Relaxed structures from a DFT study of Cr on Si's site at the C core of the Lomer edge dislocation in SiC (F-43m)

They can include metastable forms and reference structures, such as a clean host or a free molecule. Learned potentials proposed many of the starting structures, and made any amorphous part.

The defect in the dipole's cell (C280CrSi279, charge -2, net moment 2 μB), relaxed in r2SCAN:
560
Lattice="15.3561 -15.482 -1.5404 15.3562 15.482 1.5401 0 0 12.3218" pbc="T T T"
Si 15.31 -13.818 -0.001
C 16.97 -12.722 0
C 13.917 -12.646 0.001
Si 15.754 -9.391 0.003
Si 18.832 -9.442 0.001
Si 12.739 -9.318 0.001
Si 9.729 -9.208 0.001
C 20.433 -8.356 0.001
C 14.278 -8.262 0.001
C 17.318 -8.301 0.002
C 8.186 -8.194 0.001
C 11.27 -8.205 0.001
Si 6.648 -5.161 0
Si 9.726 -5.161 0
Si 12.737 -5.07 0
Si 15.736 -4.988 0.001
Si 18.825 -4.949 0.001
Si 21.964 -4.892 0.006
Si 25.11 -4.888 0.003
C 8.187 -4.177 0
C 5.177 -4.059 0
C 11.197 -4.058 0
C 14.166 -3.906 0
C 17.217 -3.861 0.001
C 20.339 -3.795 0.001
C 26.745 -3.804 0.006
C 23.524 -3.721 0.009
Si 7.038 -1.039 0
Si 9.338 -1.038 0
Si 4.176 -0.676 0
Si 12.201 -0.676 0
Si 1.12 -0.58 -0.002
Si 15.253 -0.583 0
Si 18.357 -0.519 0
Si 28.719 -0.511 -0.007
Si 21.552 -0.373 -0.003
Si 25.511 -0.392 -0.015
C 15.065 -14.903 1.54
Si 14.074 -11.563 1.54
Si 17.123 -11.63 1.54
C 18.76 -10.562 1.54
C 15.666 -10.486 1.54
C 12.677 -10.372 1.54
Si 8.187 -7.183 1.541
Si 11.273 -7.185 1.54
Si 14.289 -7.193 1.541
Si 17.33 -7.188 1.541
Si 20.435 -7.206 1.542
Si 23.541 -7.211 1.541
C 6.639 -6.176 1.541
C 9.734 -6.175 1.54
C 12.778 -6.117 1.54
C 15.79 -6.081 1.541
C 18.87 -6.075 1.541
C 21.983 -6.048 1.544
Si 8.188 -3.174 1.54
Si 5.249 -3.016 1.54
Si 11.127 -3.015 1.54
Si 14.044 -2.821 1.541
Si 17.099 -2.758 1.541
Si 20.258 -2.668 1.54
Si 26.823 -2.67 1.539
Si 23.54 -2.55 1.539
C 6.771 -2.049 1.54
C 9.604 -2.049 1.54
C 3.928 -1.758 1.54
C 12.447 -1.759 1.54
C 15.467 -1.671 1.54
C 18.562 -1.613 1.541
C 28.522 -1.61 1.538
C 21.773 -1.485 1.541
C 25.31 -1.487 1.549
Si 6.235 1.436 1.54
Si 10.143 1.434 1.54
Si 3.047 1.599 1.54
Si 13.328 1.597 1.539
Si 16.416 1.66 1.54
Si 19.436 1.756 1.54
Si 27.646 1.756 1.534
Si 22.254 2.081 1.54
Si 24.833 2.078 1.54
C 8.187 2.408 1.54
C 4.78 2.655 1.54
C 11.596 2.655 1.539
C 14.762 2.758 1.539
C 17.813 2.83 1.54
C 20.7 3.047 1.541
C 26.385 3.049 1.541
C 23.544 3.319 1.542
Si 6.623 5.943 1.541
Si 9.752 5.942 1.54
Si 12.9 6.038 1.539
Si 15.98 6.084 1.54
Si 18.991 6.162 1.541
Si 22.002 6.272 1.54
C 8.187 7.105 1.541
C 11.298 7.126 1.54
C 14.415 7.177 1.54
C 17.452 7.219 1.54
C 20.46 7.274 1.541
Si 18.993 10.411 1.54
Si 12.903 10.531 1.541
Si 15.992 10.496 1.539
C 14.511 11.625 1.538
C 17.565 11.576 1.54
Si 15.31 -13.818 3.082
C 16.97 -12.722 3.081
C 13.917 -12.646 3.08
Si 15.754 -9.391 3.078
Si 18.831 -9.443 3.08
Si 12.738 -9.318 3.08
Si 9.729 -9.208 3.08
C 20.431 -8.359 3.08
C 14.278 -8.262 3.08
C 17.318 -8.301 3.079
C 8.186 -8.194 3.08
C 11.27 -8.205 3.08
Si 6.648 -5.161 3.081
Si 9.726 -5.161 3.081
Si 12.737 -5.07 3.081
Si 15.736 -4.988 3.081
Si 18.825 -4.95 3.081
Si 21.966 -4.891 3.081
Si 25.116 -4.888 3.08
C 8.187 -4.177 3.081
C 5.177 -4.058 3.081
C 11.197 -4.058 3.081
C 14.166 -3.906 3.081
C 17.218 -3.861 3.081
C 20.341 -3.794 3.081
C 26.744 -3.796 3.08
C 23.539 -3.704 3.081
Si 7.038 -1.039 3.08
Si 9.338 -1.038 3.08
Si 4.175 -0.676 3.081
Si 12.201 -0.676 3.08
Si 1.12 -0.581 3.081
Si 15.253 -0.583 3.081
Si 18.358 -0.519 3.081
Si 28.724 -0.516 3.081
Si 21.553 -0.373 3.081
Si 25.53 -0.373 3.081
C 5.896 0.376 3.081
C 10.48 0.376 3.08
C 2.797 0.516 3.081
C 13.579 0.515 3.079
C 16.666 0.576 3.08
C 19.76 0.673 3.081
C 27.324 0.676 3.081
C 22.724 1.066 3.081
C 24.362 1.066 3.081
Si 8.188 3.578 3.08
Si 4.908 3.762 3.081
Si 11.467 3.762 3.079
Si 14.606 3.85 3.08
Si 17.655 3.916 3.08
Si 20.608 4.097 3.081
Si 26.478 4.098 3.081
Si 23.544 4.283 3.081
C 6.596 4.779 3.08
C 9.778 4.779 3.08
C 12.97 4.92 3.079
C 16.065 4.993 3.08
C 19.052 5.108 3.081
C 22.013 5.268 3.081
C 25.073 5.27 3.081
Si 11.293 8.276 3.081
Si 14.402 8.289 3.08
Si 17.44 8.287 3.08
Si 20.457 8.294 3.081
C 9.74 9.437 3.082
C 12.863 9.403 3.081
C 15.94 9.401 3.08
C 18.952 9.364 3.081
Si 14.626 12.727 3.079
Si 17.686 12.662 3.08
C 16.264 13.814 3.08
C 15.068 -14.9 4.623
Si 14.087 -11.55 4.615
Si 17.129 -11.626 4.62
C 18.764 -10.56 4.62
C 15.675 -10.478 4.615
C 12.679 -10.37 4.618
Si 8.187 -7.184 4.621
Si 11.273 -7.187 4.621
Si 14.29 -7.195 4.621
Si 17.33 -7.19 4.62
Si 20.436 -7.206 4.619
Si 23.541 -7.211 4.619
C 6.64 -6.176 4.621
C 9.734 -6.176 4.621
C 12.778 -6.118 4.621
C 15.79 -6.082 4.621
C 18.869 -6.076 4.621
C 21.983 -6.049 4.618
Si 8.188 -3.174 4.621
Si 5.249 -3.015 4.621
Si 11.127 -3.015 4.621
Si 14.044 -2.821 4.621
Si 17.099 -2.758 4.622
Si 20.258 -2.668 4.623
Si 26.823 -2.67 4.622
Si 23.54 -2.55 4.623
C 6.771 -2.049 4.621
C 9.604 -2.049 4.62
C 3.928 -1.758 4.621
C 12.447 -1.759 4.621
C 15.467 -1.671 4.621
C 18.562 -1.613 4.621
C 28.522 -1.61 4.623
C 21.773 -1.485 4.622
C 25.31 -1.487 4.612
Si 6.235 1.436 4.621
Si 10.143 1.434 4.62
Si 3.047 1.599 4.621
Si 13.329 1.597 4.62
Si 16.417 1.66 4.621
Si 19.437 1.756 4.622
Si 27.646 1.756 4.627
Si 22.254 2.081 4.622
Si 24.833 2.078 4.622
C 8.187 2.408 4.62
C 4.78 2.655 4.621
C 11.596 2.655 4.619
C 14.762 2.758 4.62
C 17.814 2.83 4.62
C 20.7 3.047 4.621
C 26.385 3.049 4.621
C 23.544 3.319 4.62
Si 6.623 5.941 4.621
Si 9.752 5.941 4.62
Si 12.9 6.037 4.62
Si 15.98 6.084 4.62
Si 18.991 6.162 4.621
Si 22.002 6.272 4.621
C 8.187 7.103 4.62
C 11.298 7.124 4.62
C 14.416 7.176 4.62
C 17.452 7.219 4.62
C 20.46 7.274 4.621
Si 18.993 10.411 4.621
Si 12.904 10.531 4.62
Si 15.993 10.495 4.621
C 14.512 11.624 4.621
C 17.565 11.577 4.621
C 13.947 -12.617 6.147
Si 15.325 -13.807 6.161
C 16.982 -12.717 6.16
Si 15.755 -9.391 6.16
Si 18.833 -9.441 6.161
Si 12.74 -9.32 6.161
Si 9.729 -9.21 6.161
C 20.434 -8.356 6.161
C 14.279 -8.263 6.161
C 17.319 -8.301 6.161
C 8.187 -8.195 6.161
C 11.271 -8.207 6.161
Si 6.648 -5.162 6.161
Si 9.727 -5.161 6.161
Si 12.737 -5.071 6.161
Si 15.736 -4.988 6.161
Si 18.825 -4.95 6.162
Si 21.964 -4.893 6.156
Si 25.11 -4.889 6.158
C 8.187 -4.177 6.161
C 5.177 -4.059 6.161
C 11.197 -4.059 6.161
C 14.166 -3.907 6.161
C 17.217 -3.861 6.161
C 20.339 -3.795 6.161
C 26.745 -3.804 6.155
C 23.524 -3.721 6.152
Si 7.038 -1.039 6.161
Si 9.339 -1.038 6.161
Si 4.176 -0.676 6.162
Si 12.201 -0.676 6.161
Si 1.12 -0.58 6.163
Si 15.253 -0.583 6.161
Si 18.357 -0.519 6.162
Si 28.72 -0.511 6.168
Si 21.552 -0.373 6.165
Si 25.511 -0.393 6.176
C 5.898 0.377 6.161
C 10.48 0.376 6.16
C 2.8 0.517 6.162
C 13.578 0.515 6.16
C 16.665 0.576 6.161
C 19.759 0.673 6.161
C 27.328 0.685 6.171
C 22.721 1.067 6.162
C 24.357 1.061 6.155
Si 8.189 3.578 6.16
Si 4.911 3.763 6.161
Si 11.467 3.762 6.16
Si 14.606 3.85 6.16
Si 17.655 3.916 6.161
Si 20.607 4.098 6.16
Si 26.479 4.099 6.162
Si 23.547 4.282 6.161
C 6.598 4.78 6.161
C 9.778 4.779 6.16
C 12.97 4.92 6.16
C 16.065 4.993 6.16
C 19.052 5.109 6.16
C 22.014 5.267 6.161
C 25.074 5.272 6.159
Si 11.293 8.276 6.16
Si 14.402 8.289 6.16
Si 17.44 8.287 6.161
Si 20.457 8.294 6.162
C 9.74 9.437 6.159
C 12.863 9.403 6.16
C 15.941 9.401 6.161
C 18.952 9.364 6.161
Si 14.626 12.727 6.163
Si 17.686 12.663 6.161
C 16.264 13.814 6.162
C 25.24 -1.567 7.642
C 15.104 -14.891 7.702
Si 14.089 -11.551 7.702
Si 17.132 -11.625 7.701
C 18.767 -10.558 7.702
C 15.677 -10.478 7.702
C 12.681 -10.371 7.701
Si 8.187 -7.184 7.701
Si 11.274 -7.188 7.701
Si 14.29 -7.195 7.701
Si 17.33 -7.19 7.702
Si 20.437 -7.203 7.702
Si 23.541 -7.209 7.701
C 6.64 -6.176 7.701
C 9.734 -6.176 7.701
C 12.778 -6.118 7.701
C 15.79 -6.082 7.702
C 18.87 -6.076 7.702
C 21.986 -6.044 7.701
Si 8.188 -3.174 7.701
Si 5.249 -3.016 7.701
Si 11.127 -3.016 7.701
Si 14.044 -2.821 7.702
Si 17.099 -2.758 7.702
Si 20.26 -2.666 7.703
Si 26.791 -2.669 7.699
Si 23.554 -2.551 7.693
C 6.771 -2.049 7.701
C 9.604 -2.049 7.701
C 3.929 -1.758 7.701
C 12.447 -1.759 7.701
C 15.467 -1.671 7.701
C 18.561 -1.614 7.702
C 28.514 -1.602 7.708
C 21.77 -1.485 7.701
Si 6.24 1.436 7.701
Si 10.143 1.434 7.701
Si 3.055 1.601 7.702
Si 13.328 1.597 7.7
Si 16.416 1.661 7.701
Si 19.436 1.757 7.702
Si 27.688 1.792 7.707
Si 22.252 2.088 7.7
Si 24.846 2.06 7.705
C 8.189 2.408 7.701
C 4.786 2.656 7.701
C 11.596 2.655 7.7
C 14.761 2.758 7.7
C 17.812 2.831 7.701
C 20.697 3.051 7.698
C 26.39 3.054 7.699
C 23.553 3.314 7.698
Si 6.624 5.943 7.701
Si 9.752 5.942 7.7
Si 12.9 6.038 7.7
Si 15.98 6.084 7.701
Si 18.991 6.161 7.701
Si 22.003 6.27 7.702
C 8.187 7.105 7.7
C 11.298 7.126 7.7
C 14.415 7.177 7.701
C 17.453 7.218 7.701
C 20.461 7.273 7.702
Si 18.993 10.411 7.701
Si 12.903 10.531 7.7
Si 15.992 10.496 7.702
C 14.511 11.625 7.703
C 17.565 11.576 7.701
Si 15.325 -13.807 9.241
C 16.982 -12.717 9.242
Si 15.755 -9.391 9.243
Si 18.834 -9.441 9.242
Si 12.74 -9.32 9.242
Si 9.729 -9.21 9.241
C 20.434 -8.355 9.242
C 14.279 -8.263 9.242
C 17.319 -8.301 9.243
C 8.187 -8.195 9.242
C 11.271 -8.207 9.242
Si 6.648 -5.162 9.241
Si 9.727 -5.161 9.241
Si 12.737 -5.071 9.241
Si 15.736 -4.988 9.242
Si 18.826 -4.949 9.242
Si 21.969 -4.886 9.242
Si 25.109 -4.886 9.241
C 8.187 -4.177 9.241
C 5.177 -4.059 9.242
C 11.197 -4.059 9.241
C 14.166 -3.907 9.242
C 17.217 -3.861 9.242
C 20.34 -3.794 9.242
C 26.735 -3.8 9.241
C 23.533 -3.71 9.242
Si 7.041 -1.04 9.241
Si 9.34 -1.039 9.241
Si 4.183 -0.676 9.242
Si 12.201 -0.676 9.241
Si 1.137 -0.577 9.242
Si 15.252 -0.583 9.242
Si 18.355 -0.518 9.242
Si 28.742 -0.48 9.241
Si 21.55 -0.372 9.242
Cr 25.61 -0.359 9.241
C 5.904 0.377 9.242
C 10.48 0.376 9.241
C 2.813 0.519 9.242
C 13.578 0.515 9.24
C 16.663 0.577 9.241
C 19.754 0.674 9.242
C 27.471 0.802 9.241
C 22.7 1.085 9.242
C 24.299 1.073 9.242
Si 8.189 3.579 9.241
Si 4.913 3.763 9.242
Si 11.467 3.762 9.24
Si 14.606 3.851 9.241
Si 17.655 3.917 9.241
Si 20.608 4.096 9.242
Si 26.481 4.097 9.242
Si 23.549 4.275 9.242
C 6.599 4.781 9.242
C 9.779 4.78 9.241
C 12.97 4.921 9.24
C 16.065 4.993 9.241
C 19.052 5.108 9.242
C 22.017 5.264 9.242
C 25.075 5.269 9.242
Si 11.291 8.279 9.241
Si 14.401 8.29 9.241
Si 17.44 8.287 9.242
Si 20.457 8.294 9.242
C 9.739 9.439 9.24
C 12.861 9.405 9.241
C 15.94 9.401 9.242
C 18.952 9.364 9.242
Si 14.618 12.732 9.245
Si 17.685 12.663 9.242
C 16.264 13.814 9.243
C 13.947 -12.617 9.256
C 15.068 -14.9 10.779
Si 14.087 -11.55 10.787
Si 17.129 -11.626 10.783
C 18.765 -10.559 10.783
C 15.675 -10.477 10.788
C 12.679 -10.37 10.784
Si 8.187 -7.184 10.782
Si 11.273 -7.187 10.782
Si 14.29 -7.195 10.782
Si 17.33 -7.189 10.783
Si 20.437 -7.203 10.783
Si 23.541 -7.209 10.782
C 6.64 -6.176 10.782
C 9.734 -6.176 10.782
C 12.778 -6.118 10.782
C 15.79 -6.082 10.782
C 18.869 -6.076 10.783
C 21.986 -6.044 10.783
Si 8.188 -3.174 10.782
Si 5.249 -3.016 10.782
Si 11.127 -3.016 10.782
Si 14.044 -2.821 10.782
Si 17.099 -2.758 10.782
Si 20.26 -2.666 10.782
Si 26.791 -2.669 10.783
Si 23.554 -2.55 10.791
C 6.771 -2.049 10.781
C 9.604 -2.049 10.782
C 3.929 -1.758 10.782
C 12.447 -1.759 10.781
C 15.467 -1.671 10.782
C 18.561 -1.613 10.782
C 25.24 -1.567 10.841
C 28.514 -1.602 10.775
C 21.77 -1.485 10.783
Si 6.24 1.436 10.782
Si 10.143 1.434 10.781
Si 3.055 1.602 10.782
Si 13.328 1.597 10.781
Si 16.416 1.661 10.781
Si 19.436 1.757 10.782
Si 27.688 1.792 10.775
Si 22.252 2.089 10.784
Si 24.846 2.06 10.778
C 8.189 2.408 10.781
C 4.786 2.656 10.782
C 11.596 2.655 10.78
C 14.761 2.758 10.781
C 17.812 2.831 10.781
C 20.697 3.05 10.786
C 26.39 3.054 10.784
C 23.552 3.314 10.786
Si 6.624 5.944 10.782
Si 9.752 5.943 10.781
Si 12.9 6.038 10.781
Si 15.98 6.084 10.781
Si 18.991 6.161 10.782
Si 22.003 6.27 10.781
C 8.187 7.106 10.782
C 11.297 7.127 10.781
C 14.415 7.177 10.781
C 17.452 7.218 10.782
C 20.461 7.273 10.782
Si 18.993 10.411 10.782
Si 12.898 10.535 10.781
Si 15.991 10.496 10.782
C 14.508 11.624 10.782
C 17.564 11.576 10.782
C 5.898 0.376 12.322
C 10.48 0.376 12.321
C 2.8 0.517 12.321
C 13.578 0.515 12.321
C 16.665 0.576 12.322
C 19.759 0.673 12.322
C 27.328 0.685 12.312
C 22.721 1.067 12.322
C 24.357 1.061 12.328
Si 8.189 3.579 12.322
Si 4.911 3.763 12.323
Si 11.467 3.762 12.321
Si 14.606 3.851 12.321
Si 17.655 3.917 12.322
Si 20.607 4.098 12.324
Si 26.479 4.099 12.321
Si 23.547 4.282 12.322
C 6.598 4.781 12.322
C 9.778 4.78 12.321
C 12.97 4.921 12.321
C 16.065 4.993 12.321
C 19.051 5.109 12.323
C 22.014 5.267 12.322
C 25.074 5.272 12.324
Si 11.291 8.279 12.322
Si 14.401 8.29 12.321
Si 17.44 8.287 12.322
Si 20.457 8.294 12.322
C 9.739 9.439 12.323
C 12.861 9.405 12.322
C 15.94 9.401 12.321
C 18.952 9.364 12.322
Si 14.618 12.732 12.318
Si 17.685 12.663 12.322
C 16.264 13.814 12.321
